Calculated properties

With r2SCAN, we obtain for Cl segregated at the Σ9 (221)[1-10] symmetric tilt grain boundary in bcc Mo (substituting on the most open Mo site, one solute atom per 0.89 nm²) (remark: this method missed its lab check; the solute relaxes over 1 Å off that site) a dopant or impurity segregation energy, bulk Mo substitutional site as zero (negative if trapped) of -2.00 eV.